First-principles data

Compound  Case  Method  Remark  C_Q(¹⁷O) [MHz]  Quadrupole asymmetry parameter η
amorphous InGaZnO4 of low density (5.53 g/cm³)  O atom (of a hydroxyl; neighbours Ga at 1.84 Å (which has 5 O), Zn at 1.95 Å (4 O); H at 0.962 Å; 0.96 Å from the defect) at interstitial H (charge -1; as a hydroxyl; nearest metals Ga at 2.4 Å, Zn at 2.5 Å, Ga at 2.7 Å, In at 2.9 Å and Zn at 3.0 Å)  LAK on r²SCAN geometries  such values missed their lab check; a learned potential made the glass; metals trap two of the electrons, and in HSE06 such forms are almost never as stable as charge +1; includes a lasting rearrangement of the glass; the sign means little, as η is near 1  -7.09  0.75